DFT results

[PET-OMat-S (machine-learned potential)] InGa7P6As2 in Cm: bulk modulus B = 68 GPa